monoclinic HfO2(001) on amorphous SiO2, Hf atom (bonded to 5 O at 1.93 to 2.28 Å; 2.0 Å from the defect's centre; 1.2 Å into the monoclinic HfO2 from the interface) at an O vacancy (charge 0; 2.5 Å into the monoclinic HfO2 from the interface) in a stack by HSE06 ΔSCF (remark: atoms' shifts narrowly missed their lab check; one small model of the interface; the frozen core made Hf's shifts 21% too large in test molecules) -> Hf 4f binding energy shift with respect to the average peak position within the monoclinic HfO2 without the defect -0.78 eV